1. LaTi2Ni2 intermetallic (#139): r2SCAN meta-GGA orbital-resolved DOS at E_F for La 5d (eV⁻¹ per La atom) 0.98, orbital-resolved DOS at E_F for La 4f (eV⁻¹ per La atom) 0.083, orbital-resolved DOS at E_F for Ti 3d (eV⁻¹ per Ti atom) 0.80, orbital-resolved DOS at E_F for Ni 3d (eV⁻¹ per Ni atom) 0.32
2. tantalum niobium germanide (Ta2NbGe6) (#21): r2SCAN meta-GGA orbital-resolved DOS at E_F for Ta 5d (eV⁻¹ per Ta atom) 0.79, orbital-resolved DOS at E_F for Nb 4d (eV⁻¹ per Nb atom) 0.92, orbital-resolved DOS at E_F for Ge 4s (eV⁻¹ per Ge atom) 0.037, orbital-resolved DOS at E_F for Ge 4p (eV⁻¹ per Ge atom) 0.16
3. La3Pt4In2Ge2 (P-3m1): r2SCAN meta-GGA orbital-resolved DOS at E_F for Ge 4p (eV⁻¹ per Ge atom) 0.49
4. ScMgCu10 intermetallic (#47): r2SCAN meta-GGA orbital-resolved DOS at E_F for Sc 3d (eV⁻¹ per Sc atom) 1.09, orbital-resolved DOS at E_F for Cu 3d (eV⁻¹ per Cu atom) 0.11
5. Zr3SbS8 (#166): r²SCAN+rVV10 orbital-resolved DOS at E_F for Zr 4d (eV⁻¹ per Zr atom) 0.18, orbital-resolved DOS at E_F for Sb 5s (eV⁻¹ per Sb atom) 0.37, orbital-resolved DOS at E_F for Sb 5p (eV⁻¹ per Sb atom) 0.027, orbital-resolved DOS at E_F for S 3p (eV⁻¹ per S atom) 0.10
6. LaYInSn intermetallic (#38): r2SCAN meta-GGA orbital-resolved DOS at E_F for La 5d (eV⁻¹ per La atom) 0.90, orbital-resolved DOS at E_F for La 4f (eV⁻¹ per La atom) 0.057, orbital-resolved DOS at E_F for Y 4d (eV⁻¹ per Y atom) 0.91, orbital-resolved DOS at E_F for In 5s (eV⁻¹ per In atom) 0.014, orbital-resolved DOS at E_F for In 5p (eV⁻¹ per In atom) 0.30, orbital-resolved DOS at E_F for Sn 5s (eV⁻¹ per Sn atom) 0.007
7. 2H-NbTe2 (P63/mmc): r²SCAN+rVV10 orbital-resolved DOS at E_F for Nb 4d (eV⁻¹ per Nb atom) 0.92, orbital-resolved DOS at E_F for Te 5s (eV⁻¹ per Te atom) 0.012, orbital-resolved DOS at E_F for Te 5p (eV⁻¹ per Te atom) 0.20
8. Ag2RhBr6 (P-31m): r²SCAN+rVV10 orbital-resolved DOS at E_F for Ag 4d (eV⁻¹ per Ag atom) 0.98, orbital-resolved DOS at E_F for Rh 4d (eV⁻¹ per Rh atom) 0.63, orbital-resolved DOS at E_F for Br 4p (eV⁻¹ per Br atom) 0.81